Q: What does DFT (PBEsol) give for tantalum segregated at the W(001)∥TiN(001) coincidence interface (one solute per 0.80 nm² of interface, lattice-matched at 8:9 surface cells with a 45° twist, mismatch strain of -0.2% and -0.2% taken up by TiN) (remark: the same calculation in r2SCAN missed its lab check; an idealized interface, with no sites tried inside the TiN)?
A: The Rice-Wang change in the work of separation per solute atom (negative if embrittling) (solute on the W fracture surface) is -0.38 eV.

Task: estimate the RPBE result for Pd_Cu at the (211) twin boundary in θ-CuAl$_2$ (one solute per 0.74 nm² of boundary area) (remark: not checked against measurements).
Answer: Rice-Wang change in the work of separation per solute atom (negative if embrittling) (solute left where the cleavage finds it) 0.05 eV

Q: What does DFT (PBEsol) give for Au at the Cu(111)/Ta$_2$N(0001) coincidence interface (trigonal Ta$_2$N, Ta-terminated) (one solute per 0.72 nm² of interface, lattice-matched at 13:9 surface cells with a 13.9° twist, mismatch strain of -1.2% and -1.2% taken up by Ta$_2$N) (remark: the same calculation in r2SCAN missed its lab check; an idealized interface, with no sites tried inside the Ta2N; the conductor would break within itself first)?
A: The Rice-Wang change in the work of separation per solute atom (negative if embrittling) (solute on the Ta2N fracture surface) is -0.59 eV.

Task: estimate the DFT (PBEsol) result for W in place of Ru at the RuAl(110) / TaN(0001) (WC-type, Ta-terminated) coincidence interface (one solute per 1.51 nm² of interface, lattice-matched at 6:10 surface cells with a 24.7° twist, mismatch strain of 1.6% and -0.5% taken up by TaN) (remark: the same calculation in r2SCAN missed its lab check; an idealized interface, with no sites tried inside the TaN; the conductor would break within itself first).
Answer: Rice-Wang change in the work of separation per solute atom (negative if embrittling) (solute on the RuAl fracture surface) -0.90 eV

Task: estimate the RPBE result for Mg segregant at the N-terminated Rh(111)/TiN(111) coincidence interface (one solute per 1.00 nm² of interface, lattice-matched at 16:13 surface cells with a 13.9° twist, mismatch strain of -0.4% and -0.4% taken up by TiN) (remark: the same calculation in r2SCAN missed its lab check; an idealized interface, with no sites tried inside the TiN).
Answer: Rice-Wang change in the work of separation per solute atom (negative if embrittling) (solute on the TiN fracture surface) -0.20 eV

Q: What does RPBE give for Mn in place of Al at the Al$_3$Sc(111) / TaN(0001) (WC-type, N-terminated) coincidence interface (one solute per 0.87 nm² of interface, lattice-matched at 1:4 surface cells with a 0° twist, mismatch strain of -1.6% and -1.6% taken up by TaN) (remark: the same calculation in r2SCAN missed its lab check; an idealized interface, with no sites tried inside the TaN; the conductor would break within itself first; the fracture surfaces are metastable)?
A: The Rice-Wang change in the work of separation per solute atom (negative if embrittling) (solute on the Al3Sc fracture surface) is 0.35 eV.

Task: estimate the RPBE result for Ru_Co at the Σ3 (112)[1$\bar{1}$0] STGB in fluorite-structured CoSi$_2$ (one solute per 1.04 nm² of boundary area) (remark: not checked against measurements; the fracture surfaces are metastable).
Answer: Rice-Wang change in the work of separation per solute atom (negative if embrittling) (solute left where the cleavage finds it) 0.45 eV

Q: What does DFT (PBEsol) give for In at the Σ3 symmetric tilt boundary with (112) boundary plane and [1$\bar{1}$0] tilt axis in fcc Rh (one solute per 0.71 nm² of boundary area) (remark: only its sign in r2SCAN was checked against measurements)?
A: The Rice-Wang change in the work of separation per solute atom (negative if embrittling) (solute at its most stable site on either fracture surface) is -1.34 eV.

Task: estimate the RPBE result for Br at the Σ5 (310)[001] symmetric tilt grain boundary in fcc Cu (one solute atom per 0.81 nm²) (remark: only its sign in r2SCAN was checked against measurements).
Answer: Rice-Wang change in the work of separation per solute atom (negative if embrittling) (solute at its most stable site on either fracture surface) -3.02 eV

Q: What does r2SCAN meta-GGA give for C substituting for Si at the coincidence interface of Si-terminated NiSi2(111) with Ta-terminated WC-type TaN(0001) (one solute atom per 0.88 nm², matched at 7:12 surface cells, rotated by 10.9°, TaN strained by -1% and -1%) (remark: this method missed its lab check; an idealized interface, with no sites tried inside the TaN; the host has moments that may be an artifact; the conductor would break within itself first)?
A: The Rice-Wang change in the work of separation per solute atom (negative if embrittling) (solute on the NiSi2 fracture surface) is 1.92 eV and the change in the work of separation per area (solute on the NiSi2 fracture surface) is 0.35 J/m².

Task: estimate the r2SCAN meta-GGA result for the bcc W Σ19 (116)[1$\bar{1}$0] symmetric tilt grain boundary containing C (one solute per 0.62 nm² of boundary area) (remark: only its sign was checked against measurements; the host has moments that may be an artifact).
Answer: Rice-Wang change in the work of separation per solute atom (negative if embrittling) (solute left where the cleavage finds it) -0.25 eV and change in the work of separation per area (solute left where the cleavage finds it) -0.06 J/m²

Q: What does r2SCAN meta-GGA give for fluorine at the coincidence-lattice interface of copper (111) with the aluminum-terminated (0001) face of α-phase Al$_2$O$_3$ (one solute per 0.72 nm² of interface, lattice-matched at 13:4 surface cells with a 13.9° twist, mismatch strain of -4.2% and -4.2% taken up by Al$_2$O$_3$) (remark: this method missed its lab check; an idealized interface, with no sites tried inside the Al2O3; the cell's two interfaces act on each other across the thin layer; the fracture surfaces are metastable)?
A: The Rice-Wang change in the work of separation per solute atom (negative if embrittling) (solute on the Cu fracture surface) is -0.64 eV and the change in the work of separation per area (solute on the Cu fracture surface) is -0.14 J/m².

Q: What does RPBE give for substitutional Cl on an Si site at the coincidence interface between Pnma NiSi(010) and Ta-terminated WC-type TaN(0001) (one solute per 1.42 nm² of interface, lattice-matched at 5:19 surface cells with a 7.4° twist, mismatch strain of 3.5% and -3% taken up by TaN) (remark: the same calculation in r2SCAN missed its lab check; an idealized interface, with no sites tried inside the TaN; the conductor would break within itself first)?
A: The Rice-Wang change in the work of separation per solute atom (negative if embrittling) (solute on the NiSi fracture surface) is -2.92 eV.

Q: What does r2SCAN meta-GGA give for N at the Σ5 (001) twist grain boundary in fcc Ir (one solute atom per 0.74 nm²) (remark: only its sign was checked against measurements)?
A: The Rice-Wang change in the work of separation per solute atom (negative if embrittling) (solute left where the cleavage finds it) is -1.38 eV and the change in the work of separation per area (solute left where the cleavage finds it) is -0.30 J/m².

Q: What does DFT (PBEsol) give for Cu in place of Ir at the IrAl(110) / TaN(0001) (WC-type, Ta-terminated) coincidence interface (one solute per 1.14 nm² of interface, lattice-matched at 9:16 surface cells with a 5.9° twist, mismatch strain of -0.4% and -4.2% taken up by TaN) (remark: the same calculation in r2SCAN missed its lab check; an idealized interface, with no sites tried inside the TaN; the conductor would break within itself first)?
A: The Rice-Wang change in the work of separation per solute atom (negative if embrittling) (solute on the TaN fracture surface) is 0.33 eV.

Task: estimate the RPBE result for the bcc Mo Σ13 (431)[$\bar{1}$11] symmetric tilt grain boundary containing Rh (one solute per 1.01 nm² of boundary area) (remark: only its sign in r2SCAN was checked against measurements).
Answer: Rice-Wang change in the work of separation per solute atom (negative if embrittling) (solute at its most stable site on either fracture surface) -0.35 eV